DFT results

When K_Ga in wurtzite gallium mononitride in P6₃mc, No. 186 (charge +1, spin 3/2, about Cs symmetry, nucleus: Ga with 4 N at 1.92 to 1.96 Å, 1.96 Å from the atom with the most spin, mean of 2 alike) is calculated with PBEsol on HSE06 geometries (remark: a state with opposed spins is lower; the ground state is unsure; the isotropic part lacks core polarization), the Fermi contact term for ⁶⁹Ga is -22.6 MHz and the Ga-69 dipolar hyperfine constant A_dip (A∥ = A_iso + 2A_dip) is 0.93 MHz. We ran r2SCAN on HSE06 geometries on the Va_O–Va_O pair in monoclinic gallium sesquioxide (charge +1, spin 1/2, on the O site with 3 Ga at a mean 1.91 Å and the O site with 3 Ga at a mean 1.87 Å, about C1 symmetry, nucleus: Ga with 3 O at 1.87 to 1.91 Å and 1 Ga at 2.56 Å, 2.56 Å from the atom with the most spin) (remark: this charge is never the stable one; the isotropic part lacks core polarization; in a test radical the isotropic part was over 25% off the all-electron value) and found that its Fermi contact term for ⁶⁹Ga is 937 MHz and its Ga-69 dipolar hyperfine constant A_dip (A∥ = A_iso + 2A_dip) is 29.0 MHz. We ran r2SCAN on HSE06 geometries on the Si_As–Va_Ga pair in zinc blende gallium monoarsenide (charge -1, spin 1/2, about Cs symmetry, nucleus: Ga with 4 As at 2.45 to 2.47 Å, 2.46 Å from the atom with the most spin) (remark: this charge is never the stable one; the isotropic part lacks core polarization; in a test radical the isotropic part was over 25% off the all-electron value) and found that its Fermi contact term for ⁶⁹Ga is -34.3 MHz and its Ga-69 dipolar hyperfine constant A_dip (A∥ = A_iso + 2A_dip) is 2.45 MHz.